Simulation summary

We ran rVV10 on WTi3Te8 (space group P-6m2, #187) and found that its wavenumber of the lowest-lying optical phonon at the Brillouin zone centre (negative if imaginary) is 11.95 cm⁻¹. When h-MgO (space group P63/mmc) (at 8 GPa) is calculated with PBEsol, the wavenumber of the lowest-lying optical phonon at the Brillouin zone centre (negative if imaginary) is 294.9 cm⁻¹.